First-principles data

| Compound | Space group | Case | Method | Bader charge of Zn (in the lowest state) [e] | Magnetic moment of Zn (in the lowest state) [μB] | Relaxation volume (in the lowest state) [Å³] | Shortest Zn-N distance (in the lowest state) [Å] |
|---|---|---|---|---|---|---|---|
| tantalum(III) nitride | No. 189 | zinc diffusion via vacancies, on the Ta sublattice, in a pair with one Ta vacancy | DFT-r2SCAN | 0.88 | 0 | -4.1 | 2.03 |